{"formula": "metallic silver", "sg": "No. 225", "case": "+0.8% uniaxial strain parallel to [111]", "xc": "DFT (PBEsol)", "ρλ figure of merit for basal-plane transport [10⁻¹⁶ Ω m²]": 8.387, "bulk resistivity × MFP, c direction [10⁻¹⁶ Ω m²]": 8.448, "energy relative to the unstrained structure [meV atom⁻¹]": 0.405, "σ_uniaxial (tensile > 0) [GPa]": 1.131}
{"formula": "Sr₂LaNi", "sg": "No. 99", "xc": "DFT (r2SCAN)", "ρλ figure of merit for basal-plane transport [10⁻¹⁶ Ω m²]": 20.80, "bulk resistivity × MFP, c direction [10⁻¹⁶ Ω m²]": 23.12}
{"formula": "molybdenum hemicarbide", "sg": "No. 166", "xc": "DFT (PBEsol)", "ρλ figure of merit for basal-plane transport [10⁻¹⁶ Ω m²]": 7.009, "bulk resistivity × MFP, c direction [10⁻¹⁶ Ω m²]": 10.43}
{"formula": "Ta2Hf2Ru", "sg": "I4/mmm", "xc": "DFT (PBEsol)", "ρλ figure of merit for basal-plane transport [10⁻¹⁶ Ω m²]": 6.583, "Voigt-Reuss-Hill Poisson ratio ν_VRH": 0.321, "longitudinal wave speed cL in a polycrystal [km/s]": 4.015, "aggregate shear-wave velocity VS [km/s]": 2.060, "θD from the mean sound velocity [K]": 261.3}